DFT results

- ordered Ta0.5Nb0.5NBr in P3m1, No. 156: PBE (remark: doubtful: it includes the strain energy of another functional's geometry) energy of mixing from NbNBr and TaNBr in the P3m1 structure -21.83 meV/atom